DFT results

crystal, space group, functional, result, measured
N3S4O2F, P21/c, r2SCAN+rVV10, ρ 2.35 g/cc; energy relative to the most stable decomposition products 308 meV/atom; energy of cohesion 3.61 eV/atom, -
Sr3Al3Ge2SbO14, P321, r²SCAN, ρ 4.59 g/cc; energy relative to the most stable decomposition products -32 meV/atom; energy of cohesion 5.65 eV/atom, -
BaTiO3, C2221, r²SCAN, ρ 5.66 g/cc; energy of cohesion 6.41 eV/atom, BaTiO3 (P4mm): density 6 g/cm³ (300 K)
chalcopyrite MgSiAs2, I-42d, r²SCAN, ρ 3.59 g/cc; energy relative to the most stable decomposition products -21 meV/atom; energy of cohesion 3.45 eV/atom, -
Zr3Pb2N2, P-3m1, r²SCAN, ρ 8.85 g/cc; energy of cohesion 5.73 eV/atom; D(E_F) 0.738 per eV per atom, -
SiSe2, P2/c, r2SCAN+rVV10, ρ 3.70 g/cc; energy relative to the most stable decomposition products 15 meV/atom; energy of cohesion 3.90 eV/atom, SiSe2 (Ibam): density 3.65 g/cm³; SiSe2 (phase not stated): cohesive energy 3.61 eV per atom (heats of formation)
Sr5NiCu4, Cmcm, r²SCAN, ρ 4.49 g/cc; energy relative to the most stable decomposition products 53 meV/atom; energy of cohesion 2.94 eV/atom; D(E_F) 0.51 per eV per atom, -
CsTa6Nb12C9O6, P-31m, r²SCAN, ρ 8.42 g/cc; energy relative to the most stable decomposition products 41 meV/atom; energy of cohesion 7.45 eV/atom; D(E_F) 0.26 per eV per atom, -
MgHgIn4Se8, F-43m, r2SCAN+rVV10, ρ 5.98 g/cc; energy relative to the most stable decomposition products 8 meV/atom; energy of cohesion 3.22 eV/atom, -
Co4AlN5, I-4, r²SCAN, ρ 5.55 g/cc; energy relative to the most stable decomposition products 227 meV/atom; energy of cohesion 4.75 eV/atom; D(E_F) 0.47 per eV per atom, -
ScHf2Ge4VSe12, C2, r2SCAN+rVV10, ρ 5.74 g/cc; energy of cohesion 4.45 eV/atom; D(E_F) 0.137 per eV per atom, -
HfSb2, C2/m, r2SCAN+rVV10, ρ 9.62 g/cc; energy relative to the most stable decomposition products 137 meV/atom; energy of cohesion 4.45 eV/atom; D(E_F) 0.28 per eV per atom, -
MgHf2Ti3N6, C2/m, r²SCAN, ρ 8.18 g/cc; energy relative to the most stable decomposition products 33 meV/atom; energy of cohesion 6.60 eV/atom; D(E_F) 0.34 per eV per atom, -
Ga2MoO6, P42/mnm, r2SCAN+rVV10, ρ 5.97 g/cc; energy relative to the most stable decomposition products 53 meV/atom; energy of cohesion 5.31 eV/atom, -
CsTi3Sb3, C2/m, r2SCAN+rVV10, ρ 5.74 g/cc; energy relative to the most stable decomposition products 27 meV/atom; energy of cohesion 3.99 eV/atom; D(E_F) 0.50 per eV per atom, -
Hf6Zr2N, Fm-3m, r²SCAN, ρ 11.51 g/cc; energy relative to the most stable decomposition products 97 meV/atom; energy of cohesion 6.42 eV/atom; D(E_F) 0.95 per eV per atom, -
ZrVB4, Pbam, r²SCAN, ρ 5.53 g/cc; energy relative to the most stable decomposition products 82 meV/atom; energy of cohesion 6.69 eV/atom; D(E_F) 0.21 per eV per atom, -
Pt3Rh4Se13, P-3, r2SCAN+rVV10, ρ 8.36 g/cc; energy relative to the most stable decomposition products 29 meV/atom; energy of cohesion 4.30 eV/atom; D(E_F) 0.30 per eV per atom, -
Ru2ZnSn, P4/mmm, r2SCAN+rVV10, ρ 10.89 g/cc; energy relative to the most stable decomposition products 121 meV/atom; energy of cohesion 4.65 eV/atom; D(E_F) 0.87 per eV per atom, -
Y3O3(OH)Se, R-3m, optB86b-vdW, ρ 5.16 g/cc; energy relative to the most stable decomposition products 21 meV/atom, -
MgGaPSe, R3m, r2SCAN+rVV10, ρ 3.69 g/cc; energy relative to the most stable decomposition products 131 meV/atom; energy of cohesion 3.64 eV/atom, -
GeAs2O7, P-1, r2SCAN+rVV10, ρ 4.35 g/cc; energy relative to the most stable decomposition products -5 meV/atom; energy of cohesion 4.47 eV/atom, -
Zn3AsTe2, Pbca, r2SCAN+rVV10, ρ 6.10 g/cc; energy relative to the most stable decomposition products 131 meV/atom; energy of cohesion 2.48 eV/atom, -
CuHf8C4S8, P3m1, r²SCAN, ρ 8.00 g/cc; energy relative to the most stable decomposition products 75 meV/atom; energy of cohesion 6.59 eV/atom; D(E_F) 0.16 per eV per atom, -